Ti2VIr (111) surface [Ama2, No. 40], terminated by TiV over 2 Ti; r2SCAN; work function 3.82 eV
Zr5Sb3S (0001) surface [P6_3/mcm, No. 193], terminated by Zr2S over Zr3Sb3; r2SCAN; work function 3.08 eV
YPd2Al (10-11) surface [P6_3/mmc, No. 194], terminated by Al over Y; r2SCAN; work function 3.39 eV
HfNb2C3 [P-3m1], (10-11) surface, ending in Hf over C; r2SCAN; work function 3.36 eV
PrRh2Ge2 [I4/mmm], (001) surface, ending in Ge over 2 Rh; r2SCAN; work function 4.60 eV
PuB6 (100) surface [Pm-3m, No. 221], terminated by B over 4 B; r2SCAN; work function 4.03 eV
Gd2Au2Sn [P4/mbm], (110) surface, ending in half a plane of Gd over 2 Sn; r2SCAN; work function 3.87 eV
HoCu4Cd (111) surface [F-43m, No. 216], terminated by 3 Cu over Cd; r2SCAN; work function 4.17 eV
C15 ScNi2 (100) surface, terminated by a half layer of Sc over 2 Ni; r2SCAN; work function 3.68 eV
HfCo6Ge6 [P6/mmm], (10-11) surface, ending in 2 Ge over 3 Co; r2SCAN; work function 4.89 eV
Sr2Au2Bi [Cmmm], (110) surface, ending in Sr over Au; r2SCAN+rVV10; work function 2.57 eV
ThReB4 (010) surface [Cmmm, No. 65], terminated by Th over 2 B; r2SCAN; work function 3.11 eV
Ba2SnSbSe5 [Cmc21], (001) surface, ending in Se over Sn; r2SCAN+rVV10; work function 4.79 eV
TmMn12 (110) surface [I-4m2, No. 119], terminated by TmMn2 over 2 Mn; r2SCAN; work function 3.60 eV
NaPb3 (110) surface [Pm-3m, No. 221], terminated by NaPb over 2 Pb; r2SCAN; work function 3.22 eV
pyrite-type CuTe2 (210) surface, terminated by Cu over 2 Te; r2SCAN; work function 5.12 eV